DFT results

At the r2SCAN level, N replacing O near the interface of an amorphous HfO₂ layer on amorphous In₂O₃ (2.3 angstroms inside the In₂O₃ (amorphous) from interface 1) (remark: one site in one model; a metastable level in HSE06; the glass itself may hold the carrier; includes a wider rearrangement of the stack; an unsure charge correction; its depth differs with its charge; the same calculation in HSE06 missed its lab check) shows a (+7/+6) charge transition level above the VBM of amorphous In₂O₃ of 0.34 eV.